Task: estimate the r²SCAN result for intermetallic Hf₇Co₃ (P6₃mc).
Answer: 5d-projected electron count per Hf site in the occupied bands 3.1, Hf 5d-band center vs. EF (occupied states) -1.88 eV, 3d-projected electron count per Co site in the occupied bands 7.9 and Co 3d-band center vs. EF (occupied states) -1.98 eV

Q: What does r²SCAN+rVV10 give for ZnF6 (P-1)?
A: The V/N is 12.5 Å^3/atom.

Task: estimate the r²SCAN result for ScIrSi₃ (scandium iridium silicide) (I4mm).
Answer: unscreened Drude plasma frequency ħω_p 4.07 eV, lowest of the three principal unscreened plasma energies 3.88 eV, ħω of the lowest plasmon 19.04 eV, opaque-surface solar absorptance α_sol 41 %, light transmittance τv of a 10 nm layer 14 % and energy width ΔE of the hyperbolic window 0.00 eV

Q: What does r²SCAN give for Cu9Ag (P4/mmm)?
A: The closest Cu–Cu contact distance is 2.51 Å and the closest Ag–Ag contact distance is 2.61 Å.

Q: What does r²SCAN+rVV10 give for MgSnTe₂ (magnesium tin telluride) (R3̄m)?
A: The interband ε2 at 0.5 eV is 0.00, the interband ε2 at 0.75 eV is 0.00, the interband ε2 at 1 eV is 0.04, the interband ε2 at 1.25 eV is 0.29, the interband ε2 at 1.5 eV is 1.3 and the interband ε2 at 2 eV is 12.

Task: estimate the r²SCAN result for intermetallic Co₂RhSn₃ (Cmmm).
Answer: computed band gap 0.00 eV

Task: estimate the r²SCAN shifted to the HSE06 gap result for BaNb₃O₇N (Cm).
Answer: computed absorption onset relative to the band gap 0.00 eV, direct optical absorption onset E_onset at 10 μm⁻¹ 3.66 eV, optical absorption coefficient for vertical transitions at a wavelength of 589 nm 0.00 per μm and photovoltaic efficiency limit of a 0.5 μm film from direct optical transitions 11.8 %

Task: estimate the r²SCAN+rVV10 result for CsNaHfS₃ (cesium sodium hafnium sulfide) (Cmcm).
Answer: V/N 28.1 Å^3/atom

Task: estimate the HSE result for U₂AmO₆ (uranium americium oxide) (P2).
Answer: maximum magnitude of the atomic-sphere moment μ(Am) 5.50 μB and maximum magnitude of the atomic-sphere moment μ(U) 1.63 μB

Task: estimate the r²SCAN result for wurtzite-derived MnGeN₂.
Answer: elastic stiffness C11 262 GPa, elastic stiffness C12 116 GPa, elastic stiffness C13 99.5 GPa, elastic stiffness C22 274 GPa, elastic stiffness C23 115 GPa and elastic stiffness C33 308 GPa

Task: estimate the r²SCAN result for Ti₂Fe₂Ni₂GaAl (P4̄m2).
Answer: formation energy -0.44 eV atom⁻¹

Q: What does r²SCAN+rVV10 give for Tl3O(OH) (C2/m)?
A: The 1s-projected electron count per H site in the occupied bands is 0.3 and the DOS-weighted average of E − E_VBM over occupied H 1s states is -6.54 eV.